Task: estimate the HSE06 result for P on Si's site next to Ti on Si's site in beta-Si3N4 [P63/m] (charge 0, spin 1/2, about C1 symmetry, nucleus: Si with 4 N at 1.68 to 1.74 Å, 3.13 Å from the atom with the most spin).
Answer: spin-up minus spin-down electron count in the atom's Voronoi cell 0.003 electrons, integrated s spin density inside the atomic PAW sphere 0.002 electrons and p-projected spin magnetization within the atom's PAW sphere 0.002 electrons

Q: What does DD-PBE0 on HSE06 geometries give for Y$_{La}$ in hexagonal lanthana (charge -1, spin 1/2, about Cs symmetry, nucleus: La with 7 O at 2.32 to 2.75 Å, 3.87 Å from the atom with the most spin) (remark: the defect's images may have set the spin's place)?
A: The spin-up minus spin-down electron count in the atom's Voronoi cell is 0.006 electrons.

Task: estimate the r2SCAN on HSE06 geometries result for Pd$_{C}$ in C (carbon) [Fd$\bar{3}$m, No. 227] (charge -1, spin 3/2, about Td symmetry, nucleus: C with 4 C at 1.49 to 1.56 Å, 2.58 Å from the atom with the most spin, mean of 12 alike).
Answer: spin-up minus spin-down electron count in the atom's Voronoi cell 0.007 electrons

Task: estimate the HSE06 result for Sc on Si's site next to interstitial F in 4H-SiC [P63mc] (4H polytype, charge -1, spin 1/2, on the quasi-cubic site of Si, about C1 symmetry, nucleus: Si with 1 F at 1.88 Å and 4 C at 1.89 to 1.97 Å, 1.92 Å from the atom with the most spin) (remark: this charge is never the stable one).
Answer: spin-up minus spin-down electron count in the atom's Voronoi cell 0.000 electrons, integrated s spin density inside the atomic PAW sphere -0.003 electrons, p-projected spin magnetization within the atom's PAW sphere -0.009 electrons and d-orbital spin population in the atom's PAW sphere 0.006 electrons

Task: estimate the HSE06 result for Zn$_{Si}$ in zinc blende SiGe [F$\bar{4}$3m, No. 216] (an ordered alloy, charge 0, spin 1, about C3v symmetry, nucleus: Si with 4 Ge at 2.40 Å, 6.04 Å from the atom with the most spin, mean of 6 alike) (remark: probably depends on the cell's size).
Answer: spin-up minus spin-down electron count in the atom's Voronoi cell 0.015 electrons, p-projected spin magnetization within the atom's PAW sphere 0.006 electrons and d-orbital spin population in the atom's PAW sphere 0.001 electrons

Q: What does HSE06 give for Se$_{O}$ in alpha-aluminum oxide (charge +1, spin 1/2, about C2 symmetry, nucleus: Se with 4 Al at 2.18 to 2.33 Å, part of the defect and with the most spin) (remark: this charge is never the stable one)?
A: The spin-up minus spin-down electron count in the atom's Voronoi cell is 0.608 electrons, the integrated s spin density inside the atomic PAW sphere is 0.010 electrons, the p-projected spin magnetization within the atom's PAW sphere is 0.460 electrons and the d-orbital spin population in the atom's PAW sphere is 0.002 electrons.

Task: estimate the r2SCAN on HSE06 geometries result for Zn on Y's site in cubic Y2O3 [Ia-3] (charge 0, spin 1/2, on the Y site with 6 O at a mean 2.28 Å, about C1 symmetry, nucleus: O with 4 Y at 2.26 to 2.37 Å, 2.79 Å from the atom with the most spin) (remark: a lower, rearranged state exists).
Answer: spin-up minus spin-down electron count in the atom's Voronoi cell 0.096 electrons

Q: What does r2SCAN on HSE06 geometries give for Ta$_{Zr}$–Ca$_{Zr}$ in monoclinic zirconium dioxide (charge -2, spin 1/2, about C1 symmetry, nucleus: Zr with 7 O at 1.98 to 2.34 Å, 3.9 Å from the atom with the most spin)?
A: The spin-up minus spin-down electron count in the atom's Voronoi cell is 0.045 electrons.